DFT results

inverse spinel diiron nickel tetraoxide in Imma by AM05 → m_spin(Ni) 1.30 Bohr magnetons, m_spin(Fe) 3.40 Bohr magnetons [experimental value: NiFe2O4 (inverse spinel, Fd-3m): ordered moment 2.22 μB (for Ni, neutron diffraction), ordered moment 4.73 μB (for Fe, octahedral B site, neutron diffraction)]